{"compound": "non-crystalline Ga-Zn oxide of metal composition Ga:Zn = 5:1", "system": "O atom (bonded to 3 Ga; 3.02 Å from the defect) at interstitial H (charge -1; as a hydroxyl; nearest metals Ga at 2.4 Å, Ga at 2.5 Å, Ga at 2.6 Å, Ga at 3.1 Å and Ga at 3.2 Å)", "method": "HSE06 on r2SCAN geometries", "remark": "such values missed their lab check; a learned potential made the glass; metals trap two of the electrons; includes a lasting rearrangement of the glass", "electric quadrupole coupling constant C_Q of the O-17 nucleus [MHz]": 5.99}